When Ni3Si (Pm-3m) is measured, the Young's modulus is 139.3 GPa.
Task: estimate the SevenNet-l3i5 (machine-learned potential) result for Ni3Si [Pm-3m].
Answer: GH 79.14 GPa, polycrystalline Young's modulus (Hill) 210.9 GPa, c11 279.9 GPa, c12 174.2 GPa, c44 103.8 GPa and Hill-averaged Poisson ratio 0.332

Task: estimate the MACE-MPA-0 (machine-learned potential) result for Ba3HfSn2O9 [#123].
Answer: GH 86.94 GPa, polycrystalline Young's modulus (Hill) 216.4 GPa, Hill-averaged Poisson ratio 0.244, longitudinal sound velocity vl (polycrystalline) 5.929 km s⁻¹, aggregate shear-wave velocity VS 3.449 km s⁻¹ and Debye temperature derived from elastic moduli 464.8 K

Q: What does PET-OMat-S (machine-learned potential) give for ScCo6InN2 [#123]?
A: The GH is 80.80 GPa, the polycrystalline Young's modulus (Hill) is 209.6 GPa, the c11 is 291.0 GPa, the c12 is 112.5 GPa, the c13 is 112.8 GPa and the c33 is 289.5 GPa.

Task: estimate the PET-OMAD-S (machine-learned potential) result for Pd3Li [#221] (with the lattice vectors of Pd3Sn).
Answer: GH 32.55 GPa, polycrystalline Young's modulus (Hill) 83.73 GPa, c11 89.71 GPa, c12 53.10 GPa, c44 47.83 GPa and Hill-averaged Poisson ratio 0.286

In the lab, ZnO (P63mc) shows a shear modulus of 45.6 GPa (ceramic, pore-free) and a Young's modulus of 125 GPa (ceramic, approximate, extrapolated to zero porosity, ultrasonic velocity).
Task: estimate the PET-MAD-S 1.6 (machine-learned potential) result for ZnO [P42/mnm].
Answer: GH 34.46 GPa, polycrystalline Young's modulus (Hill) 95.43 GPa and E − EWZ 33.34 meV atom⁻¹

Q: What does PET-OMAD-S (machine-learned potential) give for In4AlSb5 [Cm]?
A: The GH is 20.54 GPa and the polycrystalline Young's modulus (Hill) is 52.73 GPa.

Q: What does PET-MAD-S 1.6 (machine-learned potential) give for Ta5MoC6 [#164]?
A: The GH is 140.3 GPa, the polycrystalline Young's modulus (Hill) is 357.4 GPa, the c11 is 440.6 GPa, the c12 is 149.4 GPa, the c13 is 201.4 GPa and the c33 is 382.1 GPa.

Q: What does MACE-MPA-0 (machine-learned potential) give for Ba2TiPbO6 [Amm2]?
A: The GH is 48.27 GPa, the polycrystalline Young's modulus (Hill) is 121.6 GPa, the Hill-averaged Poisson ratio is 0.259, the longitudinal sound velocity vl (polycrystalline) is 4.674 km s⁻¹, the aggregate shear-wave velocity VS is 2.665 km s⁻¹ and the Debye temperature derived from elastic moduli is 355.3 K.

Q: What does PET-OMat-S (machine-learned potential) give for LiNiGa [P-62m]?
A: The GH is 32.45 GPa, the polycrystalline Young's modulus (Hill) is 86.27 GPa, the c11 is 159.9 GPa, the c12 is 61.26 GPa, the c13 is 46.15 GPa and the c33 is 135.7 GPa.

Task: estimate the MACE-MPA-0 (machine-learned potential) result for Si3C2Ge [P3m1].
Answer: GH 35.85 GPa, polycrystalline Young's modulus (Hill) 97.32 GPa, c11 248.0 GPa, c12 87.25 GPa, c13 55.49 GPa and c33 162.0 GPa

Q: What does PET-OMat-S (machine-learned potential) give for NbRu2Mo [#99]?
A: The GH is 55.60 GPa, the polycrystalline Young's modulus (Hill) is 153.6 GPa, the c11 is 263.2 GPa, the c12 is 221.7 GPa, the c13 is 178.0 GPa and the c33 is 268.2 GPa.

Q: What does rVV10 give for SiP [C2/m]?
A: The GH is 25.63 GPa and the polycrystalline Young's modulus (Hill) is 62.57 GPa.

Task: estimate the MACE-MPA-0 (machine-learned potential) result for LaEuO3 [P3m1].
Answer: GH 36.05 GPa, polycrystalline Young's modulus (Hill) 96.72 GPa, c11 168.4 GPa, c12 95.92 GPa, c13 71.92 GPa and c33 121.7 GPa

Task: estimate the r2SCAN+D3(BJ) result for YSc2InN4 [I4/mmm].
Answer: GH 130.0 GPa, polycrystalline Young's modulus (Hill) 319.4 GPa, c11 352.7 GPa, c12 103.9 GPa and c13 123.8 GPa

Task: estimate the GFN1-xTB (tight binding) result for GaB3P4 [#215].
Answer: GH 78.69 GPa, polycrystalline Young's modulus (Hill) 194.8 GPa, c11 210.2 GPa, c12 80.68 GPa, c44 89.61 GPa and Hill-averaged Poisson ratio 0.238

Task: estimate the PET-OMAD-S (machine-learned potential) result for PtCu4Al2 [R3m].
Answer: GH 59.63 GPa, polycrystalline Young's modulus (Hill) 156.5 GPa, c11 218.3 GPa, c12 103.3 GPa, c13 92.79 GPa and c33 233.4 GPa